Simulation summary

Si DB (back bonds: 2 Ge, 1 Si) near the HfO<sub>2</sub>/SiO<sub>2</sub>/Si<sub>0.75</sub>Ge<sub>0.25</sub>(001) interface (Si<sub>0.75</sub>Ge<sub>0.25</sub> pseudomorphic to Si), 0.6 Å into the Si0.75Ge0.25 from interface 4, the lower (001) face of Si0.75Ge0.25 against SiO2, total charge +1, reaction: Si-H → H in one of that atom's back bonds; DFT (r2SCAN) (remark: one path at one site in one model; a carrier stays in the bands, so the reacting atoms have another charge; the same calculation in HSE06 missed its lab check); forward energy barrier: 1.48 eV; activation energy of the reverse reaction: 0.23 eV; reaction energy: 1.25 eV
silicon dangling bond with two O back-bonds and one Si back-bond near the SiO<sub>2</sub>/Si(110) interface, 1.4 Å into the amorphous SiO2 from interface 1, total charge 0, reaction: Si• + HF → Si-F + H; HISS (remark: one path at one site in one model; the released atom ends up bonded, not free; the climb out of an intermediate well exceeds this barrier; more than one step, with one saddle converged; not checked against measurements); forward energy barrier: 0.30 eV
a Si dangling bond (backed by two Si and one Ge) near the interface of SiO2 on Si0.75Ge0.25(110) strained to Si, 0.8 Å into the Si0.75Ge0.25 from interface 2, total charge 0, reaction: Si• + HF → Si-F + H; RPBE (remark: one path at one site in one model; the released atom ends up bonded, not free; not checked against measurements); forward energy barrier: 1.27 eV; activation energy of the reverse reaction: 1.12 eV; reaction energy: 0.15 eV
a Ga dangling bond (backed by three N) near the interface of HfO2 on GaN(0001), 0.7 Å into the GaN from interface 1, the Ga face, (0001), of GaN against HfO2, total charge 0, reaction: Ga-H + HF → Ga-F + H2; r2SCAN+rVV10 (remark: one path at one site in one model; not checked against measurements); forward energy barrier: 0.67 eV; activation energy of the reverse reaction: 1.15 eV; reaction energy: -0.47 eV
O-vacancy defect near the interface of an amorphous La<sub>2</sub>O<sub>3</sub> film on amorphous SiO<sub>2</sub>, 0.8 Å into the amorphous La2O3 from interface 2, total charge +1, reaction: H in the O vacancy → the vacancy + H on a nearby anion; hybrid DFT (HSE06) (remark: one path at one site in one model; not checked against measurements); forward energy barrier: 1.47 eV; activation energy of the reverse reaction: 0.53 eV; reaction energy: 0.94 eV
a regular Hf-O bond near the interface of HfO2/nitrided SiO2 on Si(001), 1.1 Å into the amorphous SiO2 from interface 2, the first interface of SiO2 with HfO2, total charge 0, reaction: Hf-O + HF → Hf-F + H-O; HISS (remark: one path at one site in one model; a doubtful saddle; may include a change elsewhere in the stack; no saddle lies above both ends; not checked against measurements); forward energy barrier: 1.74 eV; activation energy of the reverse reaction: 0.00 eV
unsaturated Si bond on an Si atom bonded to one Ge, one O and one Si near the interface of HfO<sub>2</sub>/SiO<sub>2</sub> on Si<sub>0.5</sub>Ge<sub>0.5</sub>(001) with the in-plane lattice constant of Si, 0.7 Å into the Si0.5Ge0.5 from interface 1, the upper (001) face of Si0.5Ge0.5 against SiO2, total charge 0, reaction: Si• + NH3 → Si-NH2 + H; r2SCAN+rVV10 (remark: one path at one site in one model; the released atom ends up bonded, not free; not checked against measurements); forward energy barrier: 2.80 eV; activation energy of the reverse reaction: 1.56 eV; reaction energy: 1.23 eV
V_O near the interfaces of SiO<sub>2</sub> on polar-terminated Al<sub>0.25</sub>Ga<sub>0.75</sub>N, 3.0 Å into the amorphous SiO2 from interface 1, the metal face, (0001), of Al0.25Ga0.75N against SiO2, total charge 0, reaction: Si-Si + a free H atom → Si• + H-Si, or a bridge of H; RPBE (remark: one path at one site in one model; not checked against measurements); forward energy barrier: 0.27 eV; activation energy of the reverse reaction: 0.96 eV; reaction energy: -0.69 eV
a Ga dangling bond (backed by two As and one O) near the interface of Al2O3 on cation-terminated In0.5Ga0.5As(001), 0.5 Å into the In0.5Ga0.5As from interface 2, the lower cation-terminated (001) face of In0.5Ga0.5As against Al2O3, total charge 0, reaction: Ga• + H2S → Ga-SH + H; HISS (remark: one path at one site in one model; the dangling bond's spin starts on another atom; the released atom ends up bonded, not free; not checked against measurements); forward energy barrier: 1.01 eV; activation energy of the reverse reaction: 0.07 eV; reaction energy: 0.95 eV
regular O atom near the interface of amorphous SiO2 on rutile SnO2(101), 0.3 Å into the rutile SnO2 from interface 1, total charge +1, reaction: O-H → H on another O, sought towards the channel's middle; HISS (remark: one path at one site in one model; the reactants have a lower arrangement; not checked against measurements); forward energy barrier: 0.44 eV; reaction energy: -0.83 eV
Si_2O≡Si dangling bond near the Si(001)/HfO<sub>2</sub> interface, 0.4 Å into the Si from interface 1, the upper (001) face of Si against HfO2, total charge 0, reaction: Si-H + H2O → Si-OH + H2; r2SCAN+rVV10 (remark: one path at one site in one model; more than one step, with one saddle converged; the reactants have a lower arrangement; the start differs between HSE06 and r2SCAN; not checked against measurements); forward energy barrier: 0.97 eV
N vacancy near the interface of pseudomorphic Al<sub>0.25</sub>Ga<sub>0.75</sub>N on GaN(0001), 6.0 Å into the Al0.25Ga0.75N from interface 1, the Ga face, (0001), of GaN against Al0.25Ga0.75N, total charge +1, reaction: the N vacancy + H2 → 2 H on its cations; hybrid DFT (HSE06) (remark: one path at one site in one model; the H2 is bound to the site; not checked against measurements); forward energy barrier: 0.19 eV; activation energy of the reverse reaction: 1.84 eV; reaction energy: -1.66 eV
unsaturated bond on a Ge atom bonded to three other Ge atoms, close to the interface of Al<sub>2</sub>O<sub>3</sub> on Ge(001), 0.6 Å into the Ge from interface 2, the lower (001) face of Ge against Al2O3, total charge +1, reaction: Ge-H → bare Ge + H in a nearby bond; hybrid DFT (HSE06) (remark: one path at one site in one model; a carrier stays in the bands, so the reacting atoms have another charge; not checked against measurements); forward energy barrier: 2.03 eV; activation energy of the reverse reaction: 0.73 eV; reaction energy: 1.30 eV
an O vacancy near the interface of orthorhombic Hf0.5Zr0.5O2(100) on amorphous Al2O3, 5.9 Å into the orthorhombic Hf0.5Zr0.5O2 from interface 1, total charge 0, reaction: among the atoms of the O vacancy + H2, a step that breaks Zr-H and Hf-H and forms Hf-H; DFT (r2SCAN) (remark: one path at one site in one model; a more direct path may be much lower; the start was held apart, and is no minimum; a doubtful saddle; no saddle lies above both ends; not checked against measurements); forward energy barrier: 0.00 eV
a regular O atom near the interface of amorphous SiO2 on β-Ga2O3(-201), 5.7 Å into the amorphous SiO2 from interface 1, total charge +1, reaction: O-H → H on another O, sought towards the channel's middle; hybrid DFT (HSE06) (remark: one path at one site in one model; not checked against measurements); forward energy barrier: 1.16 eV; activation energy of the reverse reaction: 0.96 eV; reaction energy: 0.19 eV
N3≡Ga• dangling bond near the SiO<sub>2</sub>/GaN polar-face interfaces, 0.7 Å into the GaN from interface 1, the Ga face, (0001), of GaN against SiO2, total charge 0, reaction: among the atoms of Ga-H + HF, a step that breaks Ga-O and F-H and forms Ga-F and H-H; r2SCAN+rVV10 (remark: one path at one site in one model; a more direct path may be much lower; the H2 is bound to the site; an end point may not be fully relaxed; the top is that of the reactants' approach, before the bond breaks; the climb out of an intermediate well exceeds this barrier; more than one step, with one saddle converged; not checked against measurements); forward energy barrier: 0.29 eV
an O vacancy near the interface of amorphous HfO2 on amorphous SiO2, 5.6 Å into the amorphous HfO2 from interface 2, total charge +1, reaction: H in the O vacancy → the vacancy + H on a nearby anion; HISS (remark: one path at one site in one model; not checked against measurements); forward energy barrier: 3.41 eV
a regular Al-O bond near the interface of Al2SiO5 on GaN(0001), 1.4 Å into the amorphous Al2SiO5 from interface 1, the Ga face, (0001), of GaN against Al2SiO5, total charge 0, reaction: Al-O + H2 → Al-H + H-O; r2SCAN+rVV10 (remark: one path at one site in one model; the bonds that change differ from those named; not checked against measurements); forward energy barrier: 2.60 eV; activation energy of the reverse reaction: 0.56 eV; reaction energy: 2.04 eV
O vacancy near the a-Al<sub>2</sub>O<sub>3</sub>/ZnO(11-20) interface, 0.5 Å into the ZnO from interface 1, total charge +2, reaction: H in the O vacancy + H on a nearby anion → the vacancy + H2; HISS (remark: one path at one site in one model; the reactants have a lower arrangement; not checked against measurements); forward energy barrier: 1.03 eV; reaction energy: 0.88 eV
regular Ge-Ge bond near the Ge(001)/GeO<sub>2</sub> interface (nitrided GeO<sub>2</sub>), 1.1 Å into the Ge from interface 2, total charge 0, reaction: among the atoms of Ge-Ge + NH3, a step that breaks Ge-N, Ge-Ge and N-H and forms Ge-H, Ge-H, Ge-O and Ge-N; RPBE (remark: one path at one site in one model; a more direct path may be much lower; an end point may not be fully relaxed; more than one step, with one saddle converged; the path dips below its start; not checked against measurements); forward energy barrier: 1.66 eV
V_O near the interface of amorphous SiO<sub>2</sub> deposited on monolayer MoS<sub>2</sub>, 3.2 Å into the amorphous SiO2 from interface 1, total charge 0, reaction: Si-Si + H2O → Si-OH + H-Si; HSE06+D3(BJ) (remark: one path at one site in one model; an end point may not be fully relaxed; may include a change elsewhere in the stack; the reactants have a lower arrangement; not checked against measurements); forward energy barrier: 1.07 eV; reaction energy: -1.37 eV
threefold-coordinated C adatom atop a second-layer C, bonded to three Si and carrying a dangling bond, near the SiO<sub>2</sub>/4H-SiC interface on the polar faces, 0.5 Å into the amorphous SiO2 from interface 1, the Si face, (0001), of 4H-SiC against SiO2, total charge 0, reaction: C• + HF → C-F + H; hybrid DFT (HSE06) (remark: one path at one site in one model; a route with other bond changes is lower; the released atom ends up bonded, not free; an end point may not be fully relaxed; more than one step, with one saddle converged; the path dips below its start; not checked against measurements); forward energy barrier: 1.58 eV
C dangling bond back-bonded to three Si atoms near the Al<sub>2</sub>O<sub>3</sub>/4H-SiC(0001) interface, 0.9 Å into the 4H-SiC from interface 2, the C face, (000-1), of 4H-SiC against Al2O3, total charge 0, reaction: C-H + H′2 → C-H′ + HH′; r2SCAN+rVV10 (remark: one path at one site in one model; the same calculation in HSE06 missed its lab check); forward energy barrier: 1.48 eV; activation energy of the reverse reaction: 1.48 eV; reaction energy: -0.01 eV
near-interface Ge dangling bond with two Si and one Ge back-bonds at SiO<sub>2</sub> on strain-relaxed Si<sub>0.25</sub>Ge<sub>0.75</sub>(001), 1.4 Å into the Si0.25Ge0.75 from interface 1, total charge 0, reaction: Ge• + NH3 → Ge-NH2 + H; RPBE (remark: one path at one site in one model; the released atom ends up bonded, not free; an end point may not be fully relaxed; the path dips below its start; not checked against measurements); forward energy barrier: 1.51 eV
V_N near the interfaces of Si<sub>3</sub>N<sub>4</sub> on polar-terminated Al<sub>0.25</sub>Ga<sub>0.75</sub>N, 5.8 Å into the Al0.25Ga0.75N from interface 2, the N face, (000-1), of Al0.25Ga0.75N against Si3N4, total charge +2, reaction: H in the N vacancy → the vacancy + H on a nearby anion; hybrid DFT (HSE06) (remark: one path at one site in one model; not checked against measurements); forward energy barrier: 2.23 eV
regular Si–Si bond near the relaxed Si<sub>0.5</sub>Ge<sub>0.5</sub>(001)/SiO<sub>2</sub> interface, 0.7 Å into the Si0.5Ge0.5 from interface 2, total charge +1, reaction: Si-H-Si → Si-Si + H on a nearby anion; DFT (r2SCAN) (remark: one path at one site in one model; not checked against measurements); forward energy barrier: 1.86 eV
a Ga dangling bond (backed by three N) near the interface of Si3N4 on the polar faces of GaN, 0.6 Å into the GaN from interface 1, the Ga face, (0001), of GaN against Si3N4, total charge 0, reaction: Ga• + HF → Ga-F + H; LC-ωPBE (remark: one path at one site in one model; the released atom ends up bonded, not free; an end point may not be fully relaxed; the start is hardly a minimum; the climb out of an intermediate well exceeds this barrier; more than one step, with one saddle converged; not checked against measurements); forward energy barrier: 0.06 eV